Q: What does transition-state theory on HSE06-D3(BJ)//r2SCAN+rVV10 give for the reaction H(g) + Cl* → HCl(g) (abstraction by a radical) at a surface Si atom on Cl-terminated Si(001)-(2×1) under +3.0% in-plane strain (2.51 nm² cell) (remark: r2SCAN+rVV10 missed its lab check on barriers)?
A: The log10 r (r in s⁻¹ per free site), from the gas phase at 1 Torr and 400 °C is 3.4, the log10 r (r in s⁻¹ per free site), from the gas phase at 1 Torr and 600 °C is 4.0, the log10 r (r in s⁻¹ per free site), from the gas phase at 1 Torr and 800 °C is 4.4 and the log10 r (r in s⁻¹ per free site), from the gas phase at 1 Torr and 1000 °C is 4.7.